reactant complex (RC) of the protolysis Al(C2H5)3(g) + HCOOH(g) → Al(C2H5)2(HCOO)(g) + C2H6(g), spin multiplicity 1 by PBE0-D3(BJ)//ωB97X-D3(BJ) (remark: not checked against measurements) => enthalpy relative to the separated reactants at 298 K -82.4 kJ/mol
isolated neutral Li–Na atom pair, lowest state found, referenced to the free atoms by scalar-relativistic r2SCAN (remark: not checked against measurements) => potential energy of interaction with the atoms 2 Å apart 0.316 eV, potential energy of interaction with the atoms 2.2 Å apart -0.125 eV, potential energy of interaction with the atoms 2.4 Å apart -0.417 eV
H interstitial in amorphous In-Ga-Zn-O (In:Ga:Zn = 5:1:6), simulation cell of 162 atoms, sample ID 4 by HISS + transition-state theory with r2SCAN prefactors (remark: a learned potential made the glass; the activation energy is too high, to judge by measurements) => common logarithm of the defect's diffusion coefficient in cm² s⁻¹, charge state +1, 100 °C -16.5, common logarithm of the defect's diffusion coefficient in cm² s⁻¹, charge state +1, 200 °C -13.3, common logarithm of the defect's diffusion coefficient in cm² s⁻¹, charge state +1, 300 °C -11.2, common logarithm of the defect's diffusion coefficient in cm² s⁻¹, charge state +1, 400 °C -9.8
amorphous SiO2 surface with 4.1 OH groups per nm² after chemisorption of Mo(CO)6 as Mo(CO)5* with elimination of CO, reaction Mo(CO)5* + H2 → Mo(CO)4(H2)* + CO, 1.45 nm² surface unit cell by rev-vdW-DF2//r2SCAN+rVV10 (remark: not checked against measurements; one patch of a glass that a learned potential made; the slab has a lower form) => reaction energy from the separated reactants to the adsorbed products 0.85 eV, net reaction energy with reactants and products at infinite separation 0.95 eV, desorption energy of the gaseous by-product 0.10 eV
Al_In + H near the interface of amorphous HfO2 on amorphous In3GaZn2O8, 3.3 Å into the a-In3GaZn2O8 from interface 1 by r2SCAN meta-GGA (remark: one site in one model; this method missed its lab check) => d(O-H), q = +1 1.043 Å, harmonic O–H stretching wavenumber in charge state +1 2232 cm-1, anharmonic O–H stretching frequency, charge state +1 1503 cm-1, harmonic vibrational frequency of the O-D stretch, charge +1 1625 cm-1, anharmonic O-D stretching frequency, charge state +1 1189 cm-1
Ta3Br7 (space group Cmce) by r2SCAN+rVV10//rev-vdW-DF2 (remark: not checked against measurements) => formation energy from the elements (from solid Ta and Br₂ gas) -1.24 eV per atom
non-crystalline In2O3, In atom (bonded to 5 O at 2.05 to 2.40 Å), quenched structure 2, no defects by LAK on r2SCAN geometries (remark: such values missed their lab check, which had only other elements; a learned potential made the glass; the sign means little, as η is near 1) => nuclear quadrupole interaction constant C_Q(¹¹⁵In) -219 MHz
amorphous ternary oxide containing indium and zinc in a mole ratio of 1 to 3, O atom (neighbours Zn at 1.91 Å (which has 4 O), Zn at 1.92 Å (3 O), Zn at 1.98 Å (4 O), Zn at 2.03 Å (4 O); 2.33 Å from the defect) with the most spin in its sphere at an O vacancy holding two H (charge +1; as two H on metals; the missing O was bonded to 1 In and 3 Zn; nearest metals In at 1.9 Å, Zn at 2.1 Å, Zn at 2.2 Å, Zn at 2.4 Å and In at 3.3 Å) by LAK on r2SCAN geometries (remark: a learned potential made the glass; the structure isn't a minimum in HSE06; this form is never the stable one in HSE06) => s-channel spin population in the atom's projector augmented-wave sphere 0.006 electrons, p component of the local spin magnetization in the PAW sphere 0.222 electrons